First-principles data

HSE06 gives W₅CrN₆ (P3m1, no. 156) a maximum spin magnetic moment on a single atom of 2.035 μ_B.
r2SCAN predicts that the (11-20) surface of La2ZnVO6 (R-3) (11.1 Å film) (remark: doubtful: the result may have an error that comes from the set-up or the analysis) has a maximum spin magnetic moment on a single atom of 0.822 μ_B.
PBEsol gives a neutral P vacancy (site 6 of 6) in Ga3Al5P8 (Amm2) (32-atom cell) a maximum spin magnetic moment on a single atom of 0.068 μ_B.
LDA+U gives Li₃CeSb₂ (P3̄m1, no. 164) a maximum spin magnetic moment on a single atom of 1.001 μ_B.
PBEsol predicts that a v_Mg× center in Mg₂GeO₄ (Pbam, no. 55) (28 atoms per supercell) (remark: doubtful: this method may have relaxed the cell to another structure than the given one) has a maximum spin magnetic moment on a single atom of 0.310 μ_B.
r2SCAN predicts that Fe₃Co₂Pt(101̄0) surface (P3̄m1, no. 164) (14.0 Å slab) (remark: doubtful: the result may have an error that comes from the set-up or the analysis) has a maximum spin magnetic moment on a single atom of 3.303 μ_B.
MS0 gives Rb₅SrK₂Zn₄Ge₄ (Cm, no. 8) (distant dopant pair) a maximum spin magnetic moment on a single atom of 0.000 μ_B.
HISS gives CeCuOS (P4/nmm, no. 129) a maximum spin magnetic moment on a single atom of 0.916 μ_B.
DD-r2SCANH gives a C_O center (next to 2 V) in HfV₂O₇ (Pa3̄, no. 205) (substitution level 1/28) (remark: doubtful: differences from other cells or methods may come from unequal k-meshes, smearings or other settings) a maximum spin magnetic moment on a single atom of 1.065 μ_B.
r2SCAN+rVV10 gives MnSb₂S₄ (P1̄, no. 2) (remark: not the ground state) a maximum spin magnetic moment on a single atom of 4.451 μ_B.
PBEsol gives Ba2RuO2Se2 (C2/m) a maximum spin magnetic moment on a single atom of 1.120 μ_B.
PBEsol predicts that Sb substituting for Ca in Ca2Al2O5 (Ima2) (1 in 8) (remark: doubtful: the result may have an error that comes from the set-up or the analysis) has a maximum spin magnetic moment on a single atom of 0.155 μ_B.